r2SCAN+D3(BJ)-ATM predicts that a neutral silver self-interstitial in Ag3CsBr6 [P1] (30-atom cell) (remark: doubtful: a missing or small moment may come from starting with too little spin, or none) has a computed gap between the highest occupied and lowest unoccupied levels of 0.000 eV.

r2SCAN gives a neutral Ga-on-Sb antisite in GaGe2Sb [I-42d] (32-atom cell, from the pure elements) a defect formation energy of 0.30 eV.

PBEsol gives Ru3MnV2(101) surface [P4/mmm] (11.3 Å film) (remark: not the ground state) an average nearest-neighbor distance ⟨d_NN⟩ of 2.472 angstrom, a geometric slab thickness excluding atomic radii of 9.937 angstrom and a min. internuclear distance of 2.301 angstrom.

HSE12 gives the (100) surface of TiAgAl2 [I-4m2] (5.8 Å film) a computed electronic band gap of 0.00 eV.

r2SCAN gives MnNb3Se6 [P6_322] a density of electronic states g(E) within roughly 0.4 eV on either side of the Fermi level of 0.380 states/eV per atom, a DOS spin polarization near E_F of 40.40 % and a largest local magnetic moment (spin contribution) of 4.322 μB.

PBEsol gives H2V2O5(100) surface [C2/m] (11.9 Å film) a density of electronic states g(E) within roughly 0.2 eV on either side of the Fermi level of 0.359 states/eV per atom, a DOS spin polarization near E_F of 98.09 % and a largest local magnetic moment (spin contribution) of 0.981 μB.

N12-SX gives CdKSbCl6(11-20) surface [P312] (6.8 Å film) an ionisation energy of 7.86 eV.

HSE06 predicts that NiLaSiN [P4/nmm] has a density of electronic states g(E) within roughly 0.4 eV on either side of the Fermi level of 0.341 states/eV per atom.

r2SCAN+rVV10 predicts that Rh substituting for Ru in WMoRu3Co3 [P-6m2] (1 in 9) has a density of electronic states g(E) within roughly 0.4 eV on either side of the Fermi level of 0.775 states/eV per atom.

optPBE-vdW predicts that AlCuRhHf(110) surface [F-43m] (8.8 Å film) has a workfunction of 4.23 eV.

HISS+SOC predicts that ZnPdRhMg(110) surface [F-43m] (6.4 Å film) (remark: doubtful) has a workfunction of 4.37 eV.

r2SCAN gives cobalt at the ruthenium position in Ir6RuCr [P4/mmm] (1 in 4) an a-axis length of 5.392 angstrom, a c lattice constant of 3.816 angstrom, an average distance from the dopant site to its 12 nearest neighbors of 2.703 angstrom and a ΔV/V (per-atom volumes) of -0.502 %.